Computed values

r2SCAN meta-GGA run on Al2GaY2 (C2/m) finished: log moment slope with log volume = 0.36, hydrostatic bulk modulus = 74.5 GPa